According to PBEsol, orthorhombic Cu$_3$NiO$_4$ in Fmmm, no. 69 has a net magnetic moment of 0.08 μB per atom.
According to r²SCAN, an orthorhombic thallium nickelate(001) slab in Pnma, no. 62 (5.2 Å thick film) has a net magnetic moment of 0.20 μB per atom.
At the HISS level, the (311) surface of L12 MnNi3 in Pm-3m (4.2 Å film) shows a net magnetic moment of 1.64 μB per atom.
At the PBEsol level, a trigonal RuCo$_2$Ag(11$\bar{2}$0) slab in P3m1, no. 156 (3.9 Å thick film) shows a net magnetic moment of 1.00 μB per atom.